We ran r2SCAN+D3(BJ) on the (11-20) face of BaSrPdAl [#160] (t_film = 4.4 Å) and found that its electron work function is 2.46 eV.

When La2Co2Pb3GeSi2 [#5] is calculated with DFT (PBEsol), the formation enthalpy is -0.38 eV/atom.

When a substitutional gold impurity at the titanium site in cubic SrTiO3 [#221] (12.5% Au-doped) is calculated with LAK (remark: doubtful), the total magnetic moment per cell is 0.407 μB and the highest spin magnetic moment among all atomic sites is 0.201 μB.

We ran hybrid DFT (HSE06) on a substitutional aluminum impurity at the carbon site (site 1 of 2) in SrZnC2N4 [#11] (on 1 of 8 sublattice sites) (remark: doubtful: a missing or small moment may come from starting with too little spin, or none) and found that its substitution energy is 4.02 eV.

When a neutral tellurium-on-zinc antisite defect (site 4 of 6) in Zn6S3Se2Te [#156] (36-atom supercell) is calculated with B1WC, the calculated widest gap in the density of states around EF is 1.349 eV and the calculated E_LUMO − E_HOMO is 1.349 eV.

When a substitutional tin impurity at the carbon site (site 3 of 3) in ordered Ge0.75Si0.25C [#8] (on 1 of 16 sublattice sites) is calculated with vdW-DF3-opt2, the calculated E_LUMO − E_HOMO is 0.000 eV.

When a neutral Ga vacancy (next to 3 P) in Ga4NP2Sb [P3m1] (32-atom cell, from the pure elements) is calculated with DFT (r2SCAN), the defect formation enthalpy ΔHf is 1.03 eV.

We ran DFT (PBEsol) on TiTa4Nb5 [#123] and found that its volume per atom is 17.5 Å3/atom.

When Li4Al3GaSe8 [I-4m2] is calculated with DFT (r2SCAN), the formation enthalpy is -1.19 eV/atom.

When Sc3RuPt2 [#164] is calculated with DFT (r2SCAN), the volume per atom is 17.1 Å3/atom.

When a neutral silver vacancy in Sc2IrAg [#225] (32-atom supercell) is calculated with DFT (r2SCAN), the DOS within ~0.4 eV of EF is 0.582 states/eV per atom.

When the (010) face of SrLaCuTe3 [#11] (t_film = 8.7 Å) is calculated with DFT (r2SCAN), the calculated direct gap Eg,dir is 1.569 eV.

When the (010) surface of Mg2NiGa3 [Cmcm] (4.2 Å film) is calculated with DFT (LDA) (remark: doubtful: it includes the strain energy of another functional's geometry), the surface energy γ is 1.23 J/m2.

When LuCu2O4 [#88] is calculated with MGGAC, the DOS within ~0.4 eV of EF is 0.227 states/eV per atom, the spin polarization around the Fermi energy is 98.69 % and the highest spin magnetic moment among all atomic sites is 0.369 μB.

When a substitutional zirconium impurity at the lanthanum site in SrLaY2Co [#10] (on 1 of 6 sublattice sites) is calculated with hybrid DFT (HSE06), the DOS within ~0.4 eV of EF is 0.881 states/eV per atom.

When SnGe7 [R3] is calculated with DFT (r2SCAN), the DOS within ~0.4 eV of EF is 0.204 states/eV per atom.

When KP2BiSe6 [P21] is calculated with hybrid DFT (HSE06), the a is 7.032 Å, the unit-cell edge length b is 7.946 Å and the c is 10.44 Å.

When a substitutional hafnium impurity at the zirconium site in ZrTiVN3 [#156] (on 1 of 4 sublattice sites) is calculated with rSCAN (remark: doubtful: the cells may differ in a second way, such as a distortion that only some of them made, so their differences needn't come from the stated change), the DOS within ~0.4 eV of EF is 0.495 states/eV per atom.

When the (100) face of Sc2SbSe [#62] (t_film = 6.8 Å) is calculated with hybrid DFT (HSE06), the electron work function is 4.21 eV.

When Co3PdNi2 [#187] is calculated with DFT (r2SCAN), the magnetic moment is 1.25 μB per atom.

We ran optB88-vdW on the (101) face of BaScAs [#129] (t_film = 4.0 Å) (remark: doubtful: it includes the strain energy of another functional's geometry) and found that its surface energy γ is 0.72 J/m2.

When a substitutional tantalum impurity at the aluminum site in Ti2AlN [#194] (on 1 of 8 sublattice sites) is calculated with DFT (r2SCAN), the DOS within ~0.4 eV of EF is 0.486 states/eV per atom.

We ran DFT (PBEsol) on LaZrGe [#129] and found that its DOS within ~0.4 eV of EF is 1.202 states/eV per atom.

When the (110) surface of TiNbVSn [F-43m] (4.5 Å film) is calculated with DFT (PBEsol), the electron work function is 4.28 eV.

We ran r2SCAN+SOC on ordered CdS0.4Te0.6 [#44] and found that its conduction-band effective mass is 0.10 m_0.

We ran hybrid DFT (HSE06) on a substitutional mercury impurity at the cadmium site (next to 4 Te) in Mg2Cd2SeTe3 [#160] (on 1 of 8 sublattice sites) (remark: doubtful: it includes the strain energy of another functional's geometry) and found that its substitution energy is 0.65 eV.

When a (010)-oriented slab of BeZnSe2 (t_film ≈ 8 Å, surface ∥ parent {110}_cubic) is calculated with DFT (r2SCAN), the calculated bandgap is 3.10 eV.

We ran hybrid DFT (HSE06) on Ir4SeO7 [#1] (pair in the middle configuration) and found that its DOS within ~0.4 eV of EF is 0.369 states/eV per atom.

When a substitutional aluminum impurity at the tin site in orthorhombic SrSnO3 [#62] (on 1 of 8 sublattice sites) is calculated with hybrid DFT (HSE06), the calculated widest gap in the density of states around EF is 3.003 eV, the calculated E_LUMO − E_HOMO is 0.513 eV, the total magnetic moment per cell is 1 μB and the highest spin magnetic moment among all atomic sites is 0.216 μB. As measured, SrSnO3 (Pnma) has an optical gap of 3.88 eV (298 K, direct allowed transition, undoped, UV-visible absorption).

When Ti3Pt4Si4 [#12] is calculated with DFT (r2SCAN), the a is 7.808 Å, the unit-cell edge length b is 12.64 Å and the c is 3.891 Å.

When a neutral zinc vacancy in Hg2ZnO3 [#36] (36-atom host supercell, chemical potentials taken from the elemental phases) is calculated with DFT (PBEsol), the defect formation enthalpy ΔHf is 5.46 eV.

We ran HSE06+D3 on Sn4Cd3HgSe8 [#160] and found that its calculated bandgap is 0.90 eV.